{"formula": "tetragonal FeAuI4", "sg": "I-4", "xc": "r²SCAN+U+rVV10", "sizes of spin moments (with spin-orbit coupling, Fe) [μB]": 3.76}
{"formula": "monoclinic NaCrPuO6", "sg": "C2/c", "xc": "r²SCAN+U", "sizes of spin moments (with spin-orbit coupling, Pu) [μB]": 2.28, "net spin moment (with spin-orbit coupling) [μB per formula unit]": 2.88}
{"formula": "monoclinic Sr3EuHf4O12", "sg": "Pm", "xc": "DFT (r2SCAN)", "sizes of spin moments (with spin-orbit coupling, Eu) [μB]": 6.70, "net spin moment (with spin-orbit coupling) [μB per formula unit]": 6.98}
{"formula": "NiHfAsO6", "sg": "P42nm", "xc": "r²SCAN+U", "sizes of spin moments (with spin-orbit coupling, Ni) [μB]": 1.17, "net spin moment (with spin-orbit coupling) [μB per formula unit]": 1.00}
{"formula": "monoclinic CeCuTeS", "sg": "P21/c", "xc": "DFT (r2SCAN)", "sizes of spin moments (with spin-orbit coupling, Ce) [μB]": 0.98, "net spin moment (with spin-orbit coupling) [μB per formula unit]": 0.99}
{"formula": "Tl3Sc2CrTe6", "sg": "C2/m", "xc": "r²SCAN+rVV10", "sizes of spin moments (with spin-orbit coupling, Cr) [μB]": 3.30, "net spin moment (with spin-orbit coupling) [μB per formula unit]": 3.15}
{"formula": "tetragonal TaMoPt2", "sg": "I4/mmm", "xc": "DFT (r2SCAN)", "sizes of spin moments (with spin-orbit coupling, Mo) [μB]": 0.35, "net spin moment (with spin-orbit coupling) [μB per formula unit]": 0.46}
{"formula": "orthorhombic europium diiodide (EuI2)", "sg": "Pbca", "xc": "r²SCAN+rVV10", "sizes of spin moments (with spin-orbit coupling, Eu) [μB]": 6.92, "net spin moment (with spin-orbit coupling) [μB per formula unit]": 6.98}
{"formula": "triclinic US4I", "sg": "P-1", "xc": "r²SCAN+rVV10", "sizes of spin moments (with spin-orbit coupling, U) [μB]": 1.18, "net spin moment (with spin-orbit coupling) [μB per formula unit]": 0.98}
{"formula": "Ba7AgBi2O2", "sg": "I4/mmm", "xc": "r²SCAN+rVV10", "sizes of spin moments (with spin-orbit coupling, Ag) [μB]": 0.34}
{"formula": "monoclinic Cs3LiPu2S6", "sg": "C2/m", "xc": "r²SCAN+rVV10", "sizes of spin moments (with spin-orbit coupling, Pu) [μB]": 3.82, "net spin moment (with spin-orbit coupling) [μB per formula unit]": 7.72}
{"formula": "tetragonal Pt2VGa", "sg": "P4/mmm", "xc": "DFT (r2SCAN)", "sizes of spin moments (with spin-orbit coupling, V) [μB]": 1.76}
{"formula": "Cs2Pt3PaO12", "sg": "R-3m", "xc": "DFT (r2SCAN)", "sizes of spin moments (with spin-orbit coupling, Pt) [μB]": 0.24, "net spin moment (with spin-orbit coupling) [μB per formula unit]": 2.61}
{"formula": "cubic CsCmO3", "sg": "Pm-3m", "xc": "DFT (r2SCAN)", "sizes of spin moments (with spin-orbit coupling, Cm) [μB]": 5.10, "sizes of spin moments (with spin-orbit coupling, O) [μB]": 0.26, "net spin moment (with spin-orbit coupling) [μB per formula unit]": 4.84}
{"formula": "EuGd2Te4", "sg": "P2/m", "xc": "r²SCAN+rVV10", "sizes of spin moments (with spin-orbit coupling, Eu) [μB]": 6.80, "sizes of spin moments (with spin-orbit coupling, Gd) [μB]": 7.02, "net spin moment (with spin-orbit coupling) [μB per formula unit]": 20.93}
{"formula": "Fe2RhPt2", "sg": "C2/m", "xc": "DFT (r2SCAN)", "sizes of spin moments (with spin-orbit coupling, Fe) [μB]": 3.33, "sizes of spin moments (with spin-orbit coupling, Rh) [μB]": 0.81, "sizes of spin moments (with spin-orbit coupling, Pt) [μB]": 0.41, "net spin moment (with spin-orbit coupling) [μB per formula unit]": 8.00}
{"formula": "VNi2Ir2", "sg": "C2/m", "xc": "DFT (r2SCAN)", "sizes of spin moments (with spin-orbit coupling, Ni) [μB]": 0.19, "net spin moment (with spin-orbit coupling) [μB per formula unit]": 0.43}
{"formula": "monoclinic Y8CoAu2", "sg": "C2/m", "xc": "DFT (r2SCAN)", "sizes of spin moments (with spin-orbit coupling, Co) [μB]": 1.54}
{"formula": "rhombohedral TlAg2Np3S8", "sg": "R3m", "xc": "r²SCAN+rVV10", "sizes of spin moments (with spin-orbit coupling, Np) [μB]": 2.80, "net spin moment (with spin-orbit coupling) [μB per formula unit]": 8.62}
{"formula": "triclinic CsPb2MoF8", "sg": "P-1", "xc": "r²SCAN+U", "sizes of spin moments (with spin-orbit coupling, Mo) [μB]": 1.75}
{"formula": "monoclinic SrYb4Si5O17", "sg": "P21/m", "xc": "DFT (r2SCAN)", "sizes of spin moments (with spin-orbit coupling, Yb) [μB]": 0.87}
{"formula": "tetragonal Fr2EuF4", "sg": "I4/mmm", "xc": "DFT (r2SCAN)", "sizes of spin moments (with spin-orbit coupling, Eu) [μB]": 6.63, "net spin moment (with spin-orbit coupling) [μB per formula unit]": 6.94}
{"formula": "trigonal LiTlTcCl6", "sg": "P-31c", "xc": "r²SCAN+rVV10", "sizes of spin moments (with spin-orbit coupling, Tc) [μB]": 2.04}
{"formula": "monoclinic Ba2NpSnS6", "sg": "P21/c", "xc": "r²SCAN+rVV10", "sizes of spin moments (with spin-orbit coupling, Np) [μB]": 2.73, "net spin moment (with spin-orbit coupling) [μB per formula unit]": 2.86}
{"formula": "triclinic CrNpO4(OH)2", "sg": "P-1", "xc": "DFT (r2SCAN)", "sizes of spin moments (with spin-orbit coupling, Cr) [μB]": 2.24, "sizes of spin moments (with spin-orbit coupling, Np) [μB]": 0.31, "net spin moment (with spin-orbit coupling) [μB per formula unit]": 2.95}
{"formula": "Cs2PaIBr5", "sg": "I4mm", "xc": "r²SCAN+rVV10", "sizes of spin moments (with spin-orbit coupling, Pa) [μB]": 0.89}
{"formula": "trigonal CsInNpCl6", "sg": "P312", "xc": "r²SCAN+rVV10", "sizes of spin moments (with spin-orbit coupling, Np) [μB]": 2.73, "net spin moment (with spin-orbit coupling) [μB per formula unit]": 2.87}
{"formula": "hexagonal Sc3Zr3RuBi2", "sg": "P-62m", "xc": "DFT (r2SCAN)", "sizes of spin moments (with spin-orbit coupling, Sc) [μB]": 0.15, "net spin moment (with spin-orbit coupling) [μB per formula unit]": 1.49}
{"formula": "orthorhombic Sr2AuF6", "sg": "Cmce", "xc": "DFT (r2SCAN)", "sizes of spin moments (with spin-orbit coupling, Au) [μB]": 0.57}
{"formula": "Tutton's salt Tl2Co(SO4)2·6H2O", "xc": "r²SCAN+U", "sizes of spin moments (with spin-orbit coupling, Co) [μB]": 2.64, "net spin moment (with spin-orbit coupling) [μB per formula unit]": 3.00}
{"formula": "monoclinic K3TlPu2S6", "sg": "C2/m", "xc": "r²SCAN+rVV10", "sizes of spin moments (with spin-orbit coupling, Pu) [μB]": 3.87, "net spin moment (with spin-orbit coupling) [μB per formula unit]": 7.73}
{"formula": "monoclinic Ca2ScPuO6", "sg": "P21/c", "xc": "DFT (r2SCAN)", "sizes of spin moments (with spin-orbit coupling, Pu) [μB]": 2.54, "net spin moment (with spin-orbit coupling) [μB per formula unit]": 2.84}